Computed values

formula & symmetry & system & functional & strain energy per atom [meV/atom] & mean biaxial stress (tension positive) [GPa] \\
\hline
Ga$_2$AlAs$_3$ & No. 44 & (001) in-plane biaxial strain of -1.5% & r2SCAN & 4.069 & -1.942 \\